| Formula | Case | Theory | Remark | Transition-state energy referenced to the reactants at infinite separation [eV] | Activation energy Ea referenced to the adsorbed state [eV] |
|---|---|---|---|---|---|
| non-crystalline SiO2 with 4.1 surface OH groups per square nanometer | reaction O-H* + Mo(NMe2)4 → O-Mo(NMe2)3* + HNMe2 (Mo(NMe2)4 = tetrakis(dimethylamido)molybdenum) at a full inhibitor layer of (dimethylamino)trimethylsilane (bound by SiMe3(NMe2) + H* → SiC3H9* + C2H7N; 2.8 per nm²), supercell area of 1.45 nm² | r2SCAN+rVV10 | not checked against measurements; from a constrained structure, not a true saddle; one patch of a glass that a learned potential made; the slab has a lower form | 1.91 | 2.42 |